First-principles data

| Crystal | Symmetry | System | Functional | Result |
|---|---|---|---|---|
| Ag4Al7 | #1 | neutral V_{Ag} defect (site 4 of 4), 33-atom simulation cell | r²SCAN | density of states within about 0.4 eV of the Fermi level 0.316 states/eV per atom |
| FeCo2NiSe6 | #146 | - | PBEsol | density of states within about 0.4 eV of the Fermi level 0.682 states/eV per atom |
| C15 PuIr2 | - | Ta_{Pu} defect, substitution level 1/8 | HSE06 | density of states within about 0.4 eV of the Fermi level 0.597 states/eV per atom; spin polarisation near the Fermi level 15.08 %; net spin moment of the cell 34.8 μB; largest spin moment on one atom 4.843 μB |
| LaPtSiGe | #38 | - | rev-vdW-DF2 | density of states within about 0.4 eV of the Fermi level 0.382 states/eV per atom |
| CsCu4Se3 | P4/mmm | - | r²SCAN | density of states within about 0.4 eV of the Fermi level 0.493 states/eV per atom |
| BaCa2LaCu | #123 | neutral La_{i} defect, 30-atom simulation cell | HSE06 | density of states within about 0.4 eV of the Fermi level 0.961 states/eV per atom |
| Zr2Ta2WC5 | #12 | Hf_{Zr} defect, substitution level 1/6 | PBEsol | density of states within about 0.4 eV of the Fermi level 0.279 states/eV per atom |
| HfTaSSe3 | #156 | - | r²SCAN | density of states within about 0.4 eV of the Fermi level 0.344 states/eV per atom |
| W2Ir3RhAl2 | I4mm | - | PBEsol | density of states within about 0.4 eV of the Fermi level 0.313 states/eV per atom; shear modulus (Hill average) 173.2 GPa; Young's modulus (Hill average) 433.3 GPa; highest zone-centre vibration of the computed cell 372.8 cm⁻¹; energy of mixing from WRh2Al and WIr2Al in the P4/mmm structure -3.905 meV/atom; Poisson's ratio (Hill average) 0.251 |
| NbSi4C5 | #119 | neutral V_{Si} defect (site 2 of 2), 50-atom simulation cell | GFN1-xTB (tight binding) | density of states within about 0.4 eV of the Fermi level 0.367 states/eV per atom |
| Cs2RuCl5Br | I4mm | neutral Br vacancy, 36-atom cell | r²SCAN | density of states within about 0.4 eV of the Fermi level 0.363 states/eV per atom; spin polarisation near the Fermi level -91.27 %; net spin moment of the cell 6.996 μB; largest spin moment on one atom 1.446 μB |
| Y6Ge2SbSe3 | #2 | - | HSE06 | density of states within about 0.4 eV of the Fermi level 0.187 states/eV per atom |
| Ti4GaC2As | #187 | Nb_{Ti} defect (site 2 of 2), substitution level 1/16 | r²SCAN | density of states within about 0.4 eV of the Fermi level 0.455 states/eV per atom |
| AgCuS6 | #2 | - | rVV10 | density of states within about 0.4 eV of the Fermi level 0.328 states/eV per atom |
| CaPd4Ga6 | #187 | Al_{Ga} defect (11-fold site), 8.33% Al-doped | MS1 | density of states within about 0.4 eV of the Fermi level 0.341 states/eV per atom |
| Zr3NbFe4P4 | #6 | - | r²SCAN | density of states within about 0.4 eV of the Fermi level 0.614 states/eV per atom; shear modulus (Hill average) 134.3 GPa; Young's modulus (Hill average) 335.3 GPa; energy of mixing from ZrFeP and NbFeP in the Pnma structure 2.960 meV/atom; Poisson's ratio (Hill average) 0.248; longitudinal speed of sound in a polycrystal 7.399 km/s |